LDA predicts that hexagonal Ag1 Na1 Se1 (P6₃/mmc, #194) (remark: doubtful: it includes the strain energy of another functional's geometry) has a formation energy of -0.53 eV per atom.
PBEsol predicts that Fe6ZnGe (P4/mmm) (-0.8% biaxial strain in the (001) plane) has a magnetic moment of 1.72 μB per atom.
r2SCAN gives tetragonal Cu3 Ru1 Ti4 (P4mm, #99) a volume of 14.3 Å³ per atom.
r2SCAN predicts that tetragonal Al2 Au1 Ca1 Ga1 (I4mm, #107) has a phonon-limited resistivity at 300 K of 11.2 μΩ cm.
LDA gives tetragonal B1 Cu1 S2 (I4̄2d, #122) a volume of 13.4 Å³ per atom.
r2SCAN+SOC gives monoclinic C1 Ge1 Si3 Sn5 (Cm, #8) a volume of 24.9 Å³ per atom.
LDA predicts that rhombohedral ordered Mg₀.₅Cd₀.₅O (R3̄m, #166) (+2% biaxial strain in the (0001) plane, other dimensions held) has an energy relative to the unstrained cell of 9.928 meV/atom and a mean in-plane stress, positive in tension of 7.041 GPa.
PBEsol+DMFT predicts that tetragonal Mn1 Pt8 (I4/mmm, #139) (+2.25% shear strain between [100] and [001]) has a largest lasting moment of a d shell in the paramagnet of 3.969 μB and a largest instantaneous moment of a d shell of 4.074 μB.
PBEsol predicts that trigonal O6 Pb1 Ra1 Se1 (P312, #149) has a volume of 16.1 Å³ per atom.
mBEEF gives tetragonal ordered CsCaAs₀.₅P₀.₅ (P4mm, #99) a calculated band gap of 2.20 eV.
LDA gives tetragonal Ni1 Si2 Ti2 (P4/mbm, #127) a formation energy of -0.82 eV per atom.
PET-OMAD-S (machine-learned potential) predicts that rhombohedral Ba4 Mg1 Te5 (R3̄m, #166) has an elastic constant C44 of 24.67 GPa, a Poisson's ratio (Hill average) of 0.293, a longitudinal speed of sound in a polycrystal of 3.231 km/s, a transverse speed of sound in a polycrystal of 1.749 km/s and an elastic Debye temperature of 172.5 K.